{"compound": "YScInN3(11-20) slab", "space_group": "P3m1", "system": "film thickness 5.0 Å", "method": "r²SCAN", "theoretical lowest direct bandgap [eV]": 0.742}